Task: estimate the r²SCAN result for interstitial O in amorphous InGaZnO4 (cooled at 3 K/ps) (at a site where it rests at charge 0 as a peroxide ion, with O bonded to Ga at 2.04 Å, Zn at 2.13 Å, In at 2.27 Å, and O bonded to In at 2.16 Å, In at 2.20 Å) (remark: a learned potential made the glass; not checked against measurements, and a related check on crystals missed; a single hole may be bound too weakly; one site in one model; includes a lasting rearrangement of the glass).
Answer: effective correlation energy U -0.44 eV

Task: estimate the HSE06 result for oxygen vacancy near the a-Al2O3/a-InGaZn4O7 interface (1.0 Å into the amorphous InGaZn4O7 from interface 1, at a site bonded to 1 Al + 2 Ga + 1 Zn) (remark: one site in one model; not converged with the cell's size; a lower structure may be missing; this method missed its lab check).
Answer: effective correlation energy U_eff at charge state +1 -1.33 eV